{"formula": "the aqueous cleavage of the Si-C bond of Si(OH)3-CH2SiH3 (a cluster model of SiC or SiCO) by acid hydrolysis with H3O⁺", "case": "2 further explicit waters, etchant at 1 mol/L, dissociative path", "xc": "r2SCAN-D4/SMD//B3LYP-D4", "remark": "this method missed its lab check; no saddle was found, so a constrained structure stands in for it; probably too high, as the hydronium must stay beside the bond", "Gibbs energy of the second transition state relative to the separated reactants (Si-C breaks, 25 °C) [kJ/mol]": 125.7}